Calculations on CuSrTeF (space group P4/nmm) with DFT-r2SCAN yield a formation enthalpy of -2.13 eV atom⁻¹.
Calculations on Sn3Cu6In2Sr4Ge5 (space group Fmm2) with DFT-HSE06 yield a formation enthalpy of -0.36 eV atom⁻¹.
With r2SCAN+rVV10, we obtain for VMo3S8 (space group Pmm2) a formation enthalpy of -1.07 eV atom⁻¹.
Calculations on Ru3LaB2 (space group P6/mmm) with MS-B86bl yield a formation enthalpy of -0.39 eV atom⁻¹.
Calculations on NiFePt2Co6 (space group Amm2) with DFT-r2SCAN yield a formation enthalpy of -0.01 eV atom⁻¹.
With DFT-r2SCAN, we obtain for YLa2SbAs (space group Pmc21) a formation enthalpy of -1.33 eV atom⁻¹.
Calculations on Zr2FeSi2 (space group C2/m) with DFT-r2SCAN yield a formation enthalpy of -0.78 eV atom⁻¹.
With DFT (LDA), we obtain for Al2Mn3PdZr2 (space group P3m1) (remark: doubtful: it includes the strain energy of another functional's geometry) a formation enthalpy of -0.07 eV atom⁻¹.
With AM05, we obtain for CoMnSi (space group I4mm) (remark: doubtful: it includes the strain energy of another functional's geometry) a formation enthalpy of -0.41 eV atom⁻¹.
With DFT-HSE06, we obtain for PtSn3S3Se5 (space group P3m1) (remark: doubtful: it includes the strain energy of another functional's geometry) a formation enthalpy of -0.38 eV atom⁻¹.
Calculations on Co2AgSbTe4 (space group I-42m) with SevenNet-l3i5 (machine-learned potential) yield a formation enthalpy of 0.11 eV atom⁻¹.
Calculations on SnCoRu2 (space group F-43m) with DFT-PBEsol yield a formation enthalpy of 0.29 eV atom⁻¹.
Calculations on SnRe2S6 (space group P3m1) with rev-vdW-DF2 yield a formation enthalpy of -0.29 eV atom⁻¹.
Calculations on PdPt6Fe (space group P4/mmm) with MACE-MPA-0 (machine-learned potential) yield a formation enthalpy of -0.14 eV atom⁻¹.
With MACE-MPA-0 (machine-learned potential), we obtain for Zn4RhY (space group F-43m) a formation enthalpy of -0.47 eV atom⁻¹.
Calculations on Pd4RhSc5 (space group P4/mmm) with LAK (remark: doubtful: it includes the strain energy of another functional's geometry) yield a formation enthalpy of -0.85 eV atom⁻¹.
With PET-OMAD-S (machine-learned potential), we obtain for Pb2Cd2SSe3 (space group P3m1) a formation enthalpy of -0.41 eV atom⁻¹.
With DFT-PBEsol, we obtain for Y2AsPO6 (space group R3m) a formation enthalpy of -2.56 eV atom⁻¹.
With PET-OMat-S (machine-learned potential), we obtain for Pd3Co4 (space group I4/mmm) a formation enthalpy of 0.02 eV atom⁻¹.
Calculations on SnPbAl2Rb2 (space group P4mm) with MACE-MPA-0 (machine-learned potential) yield a formation enthalpy of -0.10 eV atom⁻¹.
With DFT-r2SCAN, we obtain for RuTiCa4O8 (space group Cmmm) a formation enthalpy of -2.88 eV atom⁻¹.
With DFT-PBEsol, we obtain for BaCo2F6 (space group P-31m) a formation enthalpy of -2.35 eV atom⁻¹.
With SevenNet-0 (machine-learned potential), we obtain for CoZrGe2 (space group P4/nmm) a formation enthalpy of -0.63 eV atom⁻¹.
With r2SCAN+rVV10+SOC, we obtain for SrBaSbBr (space group R3m) a formation enthalpy of -1.82 eV atom⁻¹.